{"compound": "LiSnBr3", "space_group": "Cmc21", "method": "r2SCAN+rVV10", "effective hole mass parallel to a [mₑ]": 1.9, "hole effective mass along [001] [mₑ]": 3.2, "effective hole mass parallel to b [mₑ]": 3.3}
{"compound": "Bi2AgSbO6", "space_group": "R3", "method": "DFT (r2SCAN)", "effective mass of holes in the a–b plane [mₑ]": 3.2, "hole effective mass along [001] [mₑ]": 28}
{"compound": "PdRb2F4", "space_group": "P4/mmm", "method": "DFT (r2SCAN)", "hole effective mass along [001] [mₑ]": 0.65}
{"compound": "Al2MnI2Cl6", "space_group": "C2/m", "method": "r2SCAN+U+rVV10", "hole effective mass m_h* at 4° from the (001) normal [mₑ]": 14, "effective hole mass parallel to b [mₑ]": 16, "hole mass 4° off the a-axis [mₑ]": 20}
{"compound": "BaCr2Se4", "space_group": "Pmmn", "method": "r2SCAN+rVV10", "effective hole mass parallel to a [mₑ]": 1.1, "hole effective mass along [001] [mₑ]": 2.3}
{"compound": "MoAlZnO4", "space_group": "Cmcm", "method": "r2SCAN+U", "effective hole mass parallel to b [mₑ]": 2.7, "effective hole mass parallel to a [mₑ]": 4.4, "hole effective mass along [001] [mₑ]": 10}
{"compound": "Ba2Al3O6F", "space_group": "P-1", "method": "DFT (r2SCAN)", "effective hole mass parallel to b [mₑ]": 6.2, "hole effective mass m_h* at 4° from the (001) normal [mₑ]": 7.1, "hole mass 14° off the a-axis [mₑ]": 16}
{"compound": "Ag2BaGeTeSe3", "space_group": "P1", "method": "r2SCAN+rVV10", "hole effective mass m_h* at 15° from the (001) normal [mₑ]": 0.29, "hole effective mass along a direction 15° from [1−11] [mₑ]": 0.38, "hole effective mass along a direction 21° from [10−1] [mₑ]": 0.73}
{"compound": "GdSiO4H", "space_group": "P2_1/c", "method": "DFT (r2SCAN)", "hole effective mass along [001] [mₑ]": 1.4, "effective hole mass parallel to b [mₑ]": 2.2}
{"compound": "gallium monochloride (GaCl)", "space_group": "C2/m", "method": "r2SCAN+rVV10", "effective hole mass parallel to b [mₑ]": 0.058, "hole mass 2° off the a-axis [mₑ]": 1.2, "hole effective mass m_h* at 2° from the (001) normal [mₑ]": 26}
{"compound": "NpHgPb2O8", "space_group": "Cmmm", "method": "DFT (r2SCAN)", "effective hole mass parallel to a [mₑ]": 7.4, "hole effective mass along [001] [mₑ]": 17, "effective hole mass parallel to b [mₑ]": 37}
{"compound": "MnLi3O2F2", "space_group": "Cmmm", "method": "r2SCAN+U", "hole effective mass along [001] [mₑ]": 3.5, "effective hole mass parallel to b [mₑ]": 7.1, "effective hole mass parallel to a [mₑ]": 14}
{"compound": "SrAgLiCl4", "space_group": "Imma", "method": "r2SCAN+rVV10", "effective hole mass parallel to b [mₑ]": 3.2, "hole effective mass along [001] [mₑ]": 3.5, "effective hole mass parallel to a [mₑ]": 7.3}
{"compound": "BiBa4SbO", "space_group": "Cmcm", "method": "r2SCAN+rVV10", "effective hole mass parallel to a [mₑ]": 0.26, "hole effective mass along [001] [mₑ]": 0.26, "effective hole mass parallel to b [mₑ]": 9.7}
{"compound": "MgRaS2", "space_group": "Pmmn", "method": "r2SCAN+rVV10", "effective hole mass parallel to b [mₑ]": 0.60, "effective hole mass parallel to a [mₑ]": 1.1, "hole effective mass along [001] [mₑ]": 1.5}
{"compound": "VTiI6", "space_group": "P-31m", "method": "r2SCAN+U+rVV10", "effective mass of holes in the a–b plane [mₑ]": 14, "hole effective mass along [001] [mₑ]": 0.73}